{"compound": "L10 iron palladium", "method": "r2SCAN+DMFT at 600 K with a fixed double counting, paramagnetic, with an assumed rate for phonons", "Seebeck coefficient at 600 K by DMFT [μV/K]": -10}